Calculated properties

Al5Mo (P6322, No. 182), conduction electrons; r2SCAN with spin–orbit coupling (remark: The undoped crystal's own electrons and holes change the coefficient by 10 μV/K or more up to 10²¹ per cm³ at 300 K, up to 10²¹ at 600 K and up to 10²¹ at 900 K, and the second set's often at heavier doping and lower temperature too. Those values hang on the overlap, and on giving electrons and holes the same relaxation time. HSE06 gives these bands no gap); Seebeck coefficient (1e+18 cm⁻³ doping, 900 K): -2 μV/K; Seebeck coefficient (1e+19 cm⁻³ doping, 900 K): -2 μV/K
O5TaV (P21/c, No. 14), conduction electrons; hybrid DFT (HSE06); Seebeck coefficient (1e+21 cm⁻³ doping, 900 K): -88 μV/K
21R-SiC (R3m), electrons; r2SCAN with spin–orbit coupling; Seebeck coefficient (1e+19 cm⁻³ doping, 900 K): -441 μV/K
Sb2Se2Te (R-3m, No. 166), conduction electrons; r2SCAN with spin–orbit coupling (remark: The undoped crystal's own electrons and holes change the coefficient by 10 μV/K or more up to 10¹⁸ per cm³ at 600 K and up to 10¹⁹ at 900 K, and the second set's often at heavier doping and lower temperature too. Those values hang on the gap, and on giving electrons and holes the same relaxation time. r2SCAN usually makes a gap too narrow. HSE06 gives these bands a gap of 0.50 eV); Seebeck coefficient (1e+18 cm⁻³ doping, 900 K): -49 μV/K
Cu2SeTe2Zr (C2/m, No. 12), conduction electrons; HSE06 with spin–orbit coupling; Seebeck coefficient (1e+18 cm⁻³ doping, 900 K): -4 μV/K
B2Ca2O5 (P212121, No. 19), conduction electrons; r2SCAN with spin–orbit coupling; Seebeck coefficient (1e+18 cm⁻³ doping, 900 K): -560 μV/K; Seebeck coefficient (1e+19 cm⁻³ doping, 900 K): -363 μV/K; Seebeck coefficient (1e+20 cm⁻³ doping, 900 K): -176 μV/K
SbTe (P-3m1), holes; r2SCAN with spin–orbit coupling (remark: The undoped crystal's own electrons and holes change the coefficient by 10 μV/K or more up to 10¹⁹ per cm³ at 300 K, up to 10²⁰ at 600 K and up to 10²⁰ at 900 K, and the second set's often at heavier doping and lower temperature too. Those values hang on the overlap, and on giving electrons and holes the same relaxation time. r2SCAN can close a real gap. HSE06 gives these bands no gap); Seebeck coefficient (1e+20 cm⁻³ doping, 900 K): 64 μV/K; Seebeck coefficient (1e+21 cm⁻³ doping, 900 K): 58 μV/K
Ba4N4V (P-1, No. 2), conduction electrons; r2SCAN with spin–orbit coupling (remark: The undoped crystal's own electrons and holes change the coefficient by 10 μV/K or more up to 10¹⁹ per cm³ at 300 K, up to 10²⁰ at 600 K and up to 10²¹ at 900 K, and the second set's often at heavier doping and lower temperature too. Those values hang on the gap, and on giving electrons and holes the same relaxation time. r2SCAN usually makes a gap too narrow. HSE06 gives these bands a gap of 0.36 eV); Seebeck coefficient (1e+18 cm⁻³ doping, 900 K): -12 μV/K; Seebeck coefficient (1e+19 cm⁻³ doping, 900 K): -18 μV/K
BaCu2O4 (I41/a, No. 88), p-type conduction; HSE06 with spin–orbit coupling; Seebeck coefficient (1e+18 cm⁻³ doping, 900 K): 860 μV/K; Seebeck coefficient (1e+19 cm⁻³ doping, 900 K): 661 μV/K; Seebeck coefficient (1e+20 cm⁻³ doping, 900 K): 463 μV/K; Seebeck coefficient (1e+21 cm⁻³ doping, 900 K): 266 μV/K
CaF4H2 (Fddd, No. 70), p-type conduction; HSE06 with spin–orbit coupling (remark: The holes are so heavy that they may hop rather than move in bands, which the calculation assumes); Seebeck coefficient (1e+18 cm⁻³ doping, 900 K): 923 μV/K; Seebeck coefficient (1e+19 cm⁻³ doping, 900 K): 724 μV/K; Seebeck coefficient (1e+20 cm⁻³ doping, 900 K): 526 μV/K; Seebeck coefficient (1e+21 cm⁻³ doping, 900 K): 330 μV/K
CH4LiO3P (P21/c, No. 14), conduction electrons; r2SCAN with spin–orbit coupling; Seebeck coefficient (1e+21 cm⁻³ doping, 900 K): -46 μV/K
Rb5InPb8 (R-3m), holes; HSE06 with spin–orbit coupling; Seebeck coefficient (1e+18 cm⁻³ doping, 900 K): -14 μV/K
NaTa3N5 (Cmcm), electrons; r2SCAN with spin–orbit coupling (remark: The undoped crystal's own electrons and holes change the coefficient by 10 μV/K or more up to 10²¹ per cm³ at 300 K, up to 10²¹ at 600 K and up to 10²¹ at 900 K, and the second set's often at heavier doping and lower temperature too. Those values, of which some even have their sign reversed, hang on the overlap, and on giving electrons and holes the same relaxation time. r2SCAN can close a real gap. HSE06 gives these bands no gap); Seebeck coefficient (1e+20 cm⁻³ doping, 900 K): 9 μV/K
Co2Nb4PdSe12 (C2/m, No. 12), conduction electrons; r2SCAN with spin–orbit coupling (remark: The undoped crystal's own electrons and holes change the coefficient by 10 μV/K or more up to 10²⁰ per cm³ at 300 K, up to 10²⁰ at 600 K and up to 10²⁰ at 900 K, and the second set's often at heavier doping and lower temperature too. Those values hang on the overlap, and on giving electrons and holes the same relaxation time. r2SCAN can close a real gap); Seebeck coefficient (1e+18 cm⁻³ doping, 900 K): -9 μV/K; Seebeck coefficient (1e+19 cm⁻³ doping, 900 K): -9 μV/K; Seebeck coefficient (1e+20 cm⁻³ doping, 900 K): -12 μV/K
Ba2O5Sc2 (P4/mmm, No. 123), p-type conduction; HSE06 with spin–orbit coupling; Seebeck coefficient (1e+18 cm⁻³ doping, 900 K): 761 μV/K; Seebeck coefficient (1e+19 cm⁻³ doping, 900 K): 563 μV/K; Seebeck coefficient (1e+20 cm⁻³ doping, 900 K): 367 μV/K; Seebeck coefficient (1e+21 cm⁻³ doping, 900 K): 185 μV/K
Al2S5Zn2 (P21, No. 4), conduction electrons; HSE06 with spin–orbit coupling; Seebeck coefficient (1e+21 cm⁻³ doping, 900 K): -116 μV/K
O5Sb2 (C2/c, No. 15), p-type conduction; HSE06 with spin–orbit coupling; Seebeck coefficient (1e+18 cm⁻³ doping, 900 K): 879 μV/K; Seebeck coefficient (1e+19 cm⁻³ doping, 900 K): 680 μV/K; Seebeck coefficient (1e+20 cm⁻³ doping, 900 K): 482 μV/K; Seebeck coefficient (1e+21 cm⁻³ doping, 900 K): 287 μV/K
InSTe (P21/c, No. 14), p-type conduction; HSE06 with spin–orbit coupling; Seebeck coefficient (1e+18 cm⁻³ doping, 900 K): 5 μV/K
AlC3Y3 (Pmma, No. 51), conduction electrons; r2SCAN with spin–orbit coupling (remark: The undoped crystal's own electrons and holes change the coefficient by 10 μV/K or more up to 10²¹ per cm³ at 300 K, up to 10²¹ at 600 K and up to 10²¹ at 900 K, and the second set's often at heavier doping and lower temperature too. Those values, of which some even have their sign reversed, hang on the overlap, and on giving electrons and holes the same relaxation time. r2SCAN can close a real gap. HSE06 gives these bands no gap); Seebeck coefficient (1e+20 cm⁻³ doping, 900 K): -2 μV/K; Seebeck coefficient (1e+21 cm⁻³ doping, 900 K): 2 μV/K
hexagonal elpasolite AlCs2F6Na, p-type conduction; HSE06 with spin–orbit coupling (remark: The holes are so heavy that they may hop rather than move in bands, which the calculation assumes); Seebeck coefficient (1e+18 cm⁻³ doping, 900 K): 932 μV/K; Seebeck coefficient (1e+19 cm⁻³ doping, 900 K): 734 μV/K; Seebeck coefficient (1e+20 cm⁻³ doping, 900 K): 536 μV/K; Seebeck coefficient (1e+21 cm⁻³ doping, 900 K): 340 μV/K
ordered Ba0.5Ca0.5O (Pnma, No. 62), conduction electrons; HSE06 with spin–orbit coupling; Seebeck coefficient (1e+18 cm⁻³ doping, 900 K): -609 μV/K; Seebeck coefficient (1e+19 cm⁻³ doping, 900 K): -411 μV/K; Seebeck coefficient (1e+20 cm⁻³ doping, 900 K): -224 μV/K; Seebeck coefficient (1e+21 cm⁻³ doping, 900 K): -96 μV/K
InAlTeO6 (P-31c), holes; HSE06 with spin–orbit coupling (remark: The holes are so heavy that they may hop rather than move in bands, which the calculation assumes); Seebeck coefficient (1e+18 cm⁻³ doping, 900 K): 925 μV/K; Seebeck coefficient (1e+19 cm⁻³ doping, 900 K): 727 μV/K; Seebeck coefficient (1e+20 cm⁻³ doping, 900 K): 528 μV/K; Seebeck coefficient (1e+21 cm⁻³ doping, 900 K): 330 μV/K
As3O9Y (Cc, No. 9), conduction electrons; HSE06 with spin–orbit coupling; Seebeck coefficient (1e+21 cm⁻³ doping, 900 K): -46 μV/K
kyawthuite (BiSbO4) (C2/c), holes; HSE06 with spin–orbit coupling; Seebeck coefficient (1e+18 cm⁻³ doping, 900 K): 846 μV/K; Seebeck coefficient (1e+19 cm⁻³ doping, 900 K): 647 μV/K; Seebeck coefficient (1e+20 cm⁻³ doping, 900 K): 449 μV/K; Seebeck coefficient (1e+21 cm⁻³ doping, 900 K): 249 μV/K
BeS (P63mc, No. 186), p-type conduction; r2SCAN with spin–orbit coupling; Seebeck coefficient (1e+18 cm⁻³ doping, 900 K): 732 μV/K; Seebeck coefficient (1e+19 cm⁻³ doping, 900 K): 534 μV/K; Seebeck coefficient (1e+20 cm⁻³ doping, 900 K): 339 μV/K; Seebeck coefficient (1e+21 cm⁻³ doping, 900 K): 158 μV/K
Ba4Bi3NaO12 (Im-3m, No. 229), p-type conduction; HSE06 with spin–orbit coupling; Seebeck coefficient (1e+18 cm⁻³ doping, 900 K): 872 μV/K; Seebeck coefficient (1e+19 cm⁻³ doping, 900 K): 674 μV/K; Seebeck coefficient (1e+20 cm⁻³ doping, 900 K): 475 μV/K; Seebeck coefficient (1e+21 cm⁻³ doping, 900 K): 276 μV/K
Bi2SSe2 (R-3m, No. 166), conduction electrons; r2SCAN with spin–orbit coupling (remark: The undoped crystal's own electrons and holes change the coefficient by 10 μV/K or more up to 10¹⁸ per cm³ at 300 K, up to 10¹⁹ at 600 K and up to 10¹⁹ at 900 K, and the second set's often at heavier doping and lower temperature too. Those values hang on the gap, and on giving electrons and holes the same relaxation time. r2SCAN usually makes a gap too narrow. HSE06 gives these bands a gap of 0.13 eV); Seebeck coefficient (1e+18 cm⁻³ doping, 900 K): -30 μV/K
Be2F5Tl (C2/c, No. 15), conduction electrons; HSE06 with spin–orbit coupling; Seebeck coefficient (1e+21 cm⁻³ doping, 900 K): -72 μV/K
LaNb7O19 (P321, No. 150), p-type conduction; HSE06 with spin–orbit coupling; Seebeck coefficient (1e+18 cm⁻³ doping, 900 K): 714 μV/K; Seebeck coefficient (1e+19 cm⁻³ doping, 900 K): 515 μV/K; Seebeck coefficient (1e+20 cm⁻³ doping, 900 K): 319 μV/K; Seebeck coefficient (1e+21 cm⁻³ doping, 900 K): 143 μV/K